Simulation summary

crystal & case & theory & remark & result \\
\hline
bare GaN(10-10) & ordered monolayer of the thiol C4H10S (R-SH → RS* + H*, R = butyl, H* on a surface anion), 2.43 molecules per nm², 2 per cell & BEEF-vdW on rev-vdW-DF2 geometries & not checked against measurements & reaction energy per molecule (from the uncoated surface and the gas, negative if favourable) -2.69 eV \\
pristine α-Al$_{2}$O$_{3}$(1-102) & ordered monolayer of the phosphonic acid C10H6F17O3P (R-PO(OH)2 → RPO3H* + H*, R = 1H,1H,2H,2H-perfluorodecyl, H* on a surface anion), grafting density 3.08 molecules/nm², 3 per simulation cell & optB88-vdW on rev-vdW-DF2 geometries & not checked against measurements; protons moved, so the layer isn't quite the equation's product & reaction energy per molecule (from the uncoated surface and the gas, negative if favourable) -5.23 eV \\
clean Ag(111) & ordered monolayer of the thiol C11H24OS (R-SH → RS* + ½ H2, R = 11-hydroxyundecyl), grafting density 5.56 molecules/nm², 2 per simulation cell & r2SCAN+rVV10 on rev-vdW-DF2 geometries & not checked against measurements; without the metal adatoms that real thiolates bind & reaction energy per molecule (from the uncoated surface and the gas, negative if favourable) -1.80 eV \\
clean Au(111) & ordered monolayer of the alkyne C12H5F17 (R-C≡CH → RCC* + ½ H2, R = 1H,1H,2H,2H-perfluorodecyl), grafting density 2.75 molecules/nm², 1 per simulation cell & rev-vdW-DF2 & not checked against measurements; without the herringbone reconstruction & reaction energy per molecule (from the uncoated surface and the gas, negative if favourable) -0.53 eV; reaction energy per area (from the uncoated surface and the gas, negative if favourable) -1.5 eV/nm²; work function of the uncoated surface 5.47 eV \\
bare monoclinic ZrO2(-111) & ordered monolayer of the carboxylic acid C8H8O2 (R-COOH → RCOO* + H*, R = benzyl, H* on a surface anion), 4.51 molecules per nm², 2 per cell & optB88-vdW on rev-vdW-DF2 geometries & not checked against measurements & reaction energy per molecule (from the uncoated surface and the gas, negative if favourable) -2.45 eV \\
rutile SnO$_{2}$, clean (110) surface & ordered monolayer of the sulfonic acid C18H38O3S (R-SO3H → RSO3* + H*, R = octadecyl, H* on a surface anion), grafting density 2.33 molecules/nm², 1 per simulation cell & optB88-vdW on rev-vdW-DF2 geometries & not checked against measurements; sensitive to the slab's thickness & reaction energy per molecule (from the uncoated surface and the gas, negative if favourable) -5.05 eV \\
clean Ir(111) & ordered monolayer of the sulfonic acid C4H10O3S (R-SO3H → RSO3* + ½ H2, R = butyl), grafting density 3.93 molecules/nm², 1 per simulation cell & optB88-vdW on rev-vdW-DF2 geometries & not checked against measurements; a thicker slab probably binds a little more strongly & reaction energy per molecule (from the uncoated surface and the gas, negative if favourable) -1.41 eV \\